compound  system  method  remark  Gibbs energy of the product complex relative to the separated reactants (25 °C) [kJ/mol]
aqueous oxidation of the Si-P bond of Si(OH)3-PH2 (a cluster model of phosphorus-doped silicon) by HO2⁻  3 further explicit waters, etchant at 1 mol/L, multistep oxidation  ωB97M-V/SMD//B3LYP-D4  this method missed its lab check  -424.8
hydrolytic Si–O scission aided by H₃PO₄(aq) in the Si(CH₃)(OH)₂-OSiH₃ cluster representing a low-k SiCOH dielectric  3 further explicit waters, etchant at 1 mol/L, associative path  PBE0-D3(BJ)/SMD//B3LYP-D4  this method missed its lab check; a structure keeps a stray imaginary mode  24.1
Si–O bond cleavage in SiF₃-OSi(OH)₃ (a cluster model of SiO₂) by F⁻ in aqueous solution  1 further explicit water, etchant at 1 mol/L, associative path  ωB97M-V/C-PCM//B3LYP-D4  this method missed its lab check; with so few waters the separated reactants lie too high, so the etchant seems too reactive  -70.0
SiF₃-NHSi(NH₂)₃ + H₃PO₄ reaction in water (Si–N bond breaking, silicon nitride cluster model)  3 further explicit waters, etchant at 1 mol/L, associative path  ωB97M-V/C-PCM//B3LYP-D4  this method missed its lab check  -47.7
aqueous Si–N cleavage in a silicon nitride cluster model (ring SiF₂NH(SiH₂NH)₃, site SiF₂-NH, etching species OH⁻)  3 further explicit waters, etchant at 1 mol/L, associative path  r2SCAN-D4/SMD//B3LYP-D4  this method missed its lab check  -72.5
reaction of HF with SiF₃–OSiF₃ (model compound for SiO₂) that cleaves the Si–O linkage in aqueous solution  3 further explicit waters, etchant at 1 mol/L, associative path  ωB97M-V/SMD//B3LYP-D4  this method missed its lab check  -13.1
wet-chemical Ge-Si bond oxidation in SiGe (Ge(SiH₃)₂(OH)-SiH₃ cluster) by aqueous H₂O₂ containing HF  3 further explicit waters, etchant at 1 mol/L, its parts already together, multistep oxidation  r2SCAN-D4/SMD//B3LYP-D4  this method missed its lab check  -426.1
the aqueous cleavage of the Si-O bond of SiF3-OH by H3PO4 with H3O⁺  3 further explicit waters, etchant at 1 mol/L, its parts already together, associative path  ωB97M-V/C-PCM//B3LYP-D4  this method missed its lab check  42.8
Si-Ge bond breaking by H2O, with assistance from NH₃, in the water-solvated SiH₂(OH)-GeH₃ cluster model of SiGe  3 further explicit waters, etchant at 1 mol/L, associative path  LC-ωPBE-D3(BJ)/SMD//B3LYP-D4  this method missed its lab check  -57.0
Si-N bond breaking in silicon nitride (modeled by the cluster SiH(OH)₂-NHSiH₃) by an aqueous F⁻/NH₄⁺ etchant  3 further explicit waters, etchant at 1 mol/L, its parts already together, associative path  r2SCAN-D4/SMD//B3LYP-D4  this method missed its lab check  -17.7
aqueous cleavage of the Si-N bond of SiCl(OH)2-NHSiH3 (a cluster model of nitride with leftover Cl) by water (helped by NH3)  3 further explicit waters, etchant at 1 mol/L, associative path  ωB97M-V/SMD//B3LYP-D4  this method missed its lab check  -21.5
the aqueous cleavage of the Si-O bond of SiF3-OSi(OH)3 (a cluster model of SiO2) by water  no further explicit waters, etchant at 1 mol/L, associative path  ωB97M-V/SMD//B3LYP-D4  this method missed its lab check  20.7